At the MACE-MPA-0 (machine-learned potential) level, ordered Hf0.5Ti0.5Si (space group No. 11) shows a formation energy of -0.77 eV atom⁻¹.
According to GGA-PBE, TiMg (space group No. 221) has a formation energy of 0.26 eV atom⁻¹.